- AlHg$_{2}$CuTe$_{4}$ [No. 121]: r²SCAN+rVV10 theoretical density 6.79 g/cm^3, energy relative to competing phases 7 meV atom⁻¹, E$_{coh}$ per atom 2.69 eV atom⁻¹
- Ba$_{3}$Si$_{2}$B$_{6}$O$_{16}$ [No. 2]: r²SCAN+rVV10 theoretical density 4.29 g/cm^3, energy relative to competing phases -18 meV atom⁻¹, E$_{coh}$ per atom 6.71 eV atom⁻¹
- Sc$_{3}$Te$_{4}$ [No. 139]: DFT (r2SCAN) theoretical density 5.39 g/cm^3, energy relative to competing phases 80 meV atom⁻¹, E$_{coh}$ per atom 4.39 eV atom⁻¹, density of states at the Fermi level 0.36 per eV per atom
- FeCu$_{2}$O$_{4}$ [No. 74]: r²SCAN+U theoretical density 5.72 g/cm^3, energy relative to competing phases 110 meV atom⁻¹
- BeRh2O4 [Pnma]: DFT (r2SCAN) theoretical density 6.83 g/cm^3, energy relative to competing phases -19 meV atom⁻¹, E$_{coh}$ per atom 5.21 eV atom⁻¹
- GaZn$_{2}$NaTe$_{4}$ [No. 82]: DFT (r2SCAN) theoretical density 4.88 g/cm^3, energy relative to competing phases 68 meV atom⁻¹, E$_{coh}$ per atom 2.57 eV atom⁻¹
- Tl$_{5}$HgTe$_{2}$ [No. 140]: DFT (r2SCAN) theoretical density 9.38 g/cm^3, energy relative to competing phases 40 meV atom⁻¹, E$_{coh}$ per atom 2.17 eV atom⁻¹, density of states at the Fermi level 0.47 per eV per atom
- Zn$_{3}$MgSe$_{4}$ [No. 121]: r²SCAN+rVV10 theoretical density 4.78 g/cm^3, energy relative to competing phases 17 meV atom⁻¹, E$_{coh}$ per atom 3.18 eV atom⁻¹
- Sr-gehlenite (Al$_{2}$Sr$_{2}$SiO$_{7}$) [No. 35]: DFT (r2SCAN) theoretical density 3.78 g/cm^3, energy relative to competing phases 22 meV atom⁻¹, E$_{coh}$ per atom 6.25 eV atom⁻¹
- ZnCd$_{2}$MgTe$_{4}$ [No. 82]: r²SCAN+rVV10 theoretical density 5.26 g/cm^3, energy relative to competing phases 8 meV atom⁻¹, E$_{coh}$ per atom 2.66 eV atom⁻¹
- In$_{5}$Co$_{2}$Zr$_{4}$ [No. 10]: DFT (r2SCAN) theoretical density 7.86 g/cm^3, energy relative to competing phases -8 meV atom⁻¹, E$_{coh}$ per atom 4.42 eV atom⁻¹, density of states at the Fermi level 0.34 per eV per atom
- Pd$_{3}$Tl$_{2}$Se$_{4}$ [No. 69]: DFT (r2SCAN) theoretical density 7.80 g/cm^3, energy relative to competing phases 6 meV atom⁻¹, E$_{coh}$ per atom 3.39 eV atom⁻¹